compound & space group & system & functional & remark & result \\
\hline
CuAu-ordered AlGaN2 & - & +1% isotropic strain within the (001) plane & GGA-PBE & without LO-TO splitting & highest optical phonon frequency at Γ 658 cm⁻¹ \\
Co2Mg9Ca & P6/mmm & -1.6% [1-100] uniaxial strain & GGA-PBEsol & - & electronic density of states near the Fermi level (within about 0.4 eV) 0.702 states/eV per atom; strain energy 0.597 meV atom⁻¹; longitudinal stress in uniaxial tension (+) or compression (−) -0.516 GPa \\